Simulation summary

PtCo3Ni [R3m, #160], +0.75% strain applied along the [010] axis by r2SCAN -> average DOS within approximately ±0.2 eV of the Fermi level 0.954 states/eV per atom, spin polarisation in the vicinity of the Fermi level -71.25 %, maximum local spin moment 1.961 Bohr magnetons
Mn2CdGa [P4/mmm, #123] by LDA -> total magnetic moment per atom 1.29 μB/atom
LuInSn2 [P4/nmm, #129] by r2SCAN -> average DOS within approximately ±0.2 eV of the Fermi level 0.393 states/eV per atom
ZrSn3Se6Te2 [P3m1, #156] by HSE06 (remark: doubtful: it includes the strain energy of another functional's geometry) -> formation energy -0.58 eV atom⁻¹
Sr2PdI [P2_1/m, #11] by HSE06 -> calculated Eg 0.00 eV
WTi2S2Se4 [P3m1, #156] by rev-vdW-DF2 -> formation energy -0.95 eV atom⁻¹
TaPt5 [C2/m, #12] by PBEsol -> bulk modulus B0 286 GPa
InGaTeS [Pm], Pm order with 0% unlike pairs by evGW0@PBEsol -> calculated Eg 0.93 eV